| formula | symmetry | system | method | remark | result | expt. |
|---|---|---|---|---|---|---|
| nickel | - | uniaxially strained by +1.5% along [111] | GGA-PBEsol | - | density of states within about 0.2 eV of the Fermi energy 1.696 states/eV per atom; mean Fermi speed 2.777 10⁵ m/s; spin polarization near E_F -80.08 %; maximum local spin moment 0.610 μB; total energy per atom referenced to zero strain 2.405 meV/atom; axial stress under uniaxial loading (tensile positive) 5.128 GPa | unstrained Ni (fcc, Fm-3m): ordered moment 0.6 μB (for Ni, 0 K, neutron diffraction) |
| Ta3Al | P4/mmm, tetragonal | - | N12 | - | density of states within about 0.2 eV of the Fermi energy 0.613 states/eV per atom; modulus of rigidity (Hill average) 68.09 GPa; aggregate Young's modulus Y (VRH) 182.8 GPa; elastic constant C11 266.2 GPa; elastic constant C12 175.4 GPa; elastic constant C13 130.8 GPa | - |
| Ir3P2 | P-4m2, tetragonal | - | vdW-DF-cx | - | density of states within about 0.2 eV of the Fermi energy 0.634 states/eV per atom | - |
| HfNbSeTe3 | Pm, monoclinic | - | r2SCAN+SOC | - | density of states within about 0.2 eV of the Fermi energy 0.511 states/eV per atom | - |
| NbCu3 | Pm-3m | - | PBEsol+SOC | - | density of states within about 0.2 eV of the Fermi energy 1.644 states/eV per atom; maximum absolute m_orb over all atomic sites 0.009 μB | - |
| Zr2CoNi | Amm2, orthorhombic | - | r2SCAN meta-GGA | - | density of states within about 0.2 eV of the Fermi energy 0.823 states/eV per atom; mean Fermi speed 3.042 10⁵ m/s | - |
| RuAl3 | P6_3/mmc, hexagonal | biaxially strained by +1% in the (11-20) plane | r2SCAN meta-GGA | - | density of states within about 0.2 eV of the Fermi energy 0.241 states/eV per atom; total energy per atom referenced to zero strain 2.639 meV/atom; mean biaxial stress (tension positive) 2.800 GPa | - |
| ordered Ba0.5Sr0.5Al2Ge2 | Cmmm, orthorhombic | [100]–[001] shear strain: +4.5% | r2SCAN meta-GGA | doubtful: it relaxed to a cell whose proportions differ from the given one's by over 8% | density of states within about 0.2 eV of the Fermi energy 0.162 states/eV per atom; total energy per atom referenced to zero strain 5.133 meV/atom; shear stress component 1.497 GPa | - |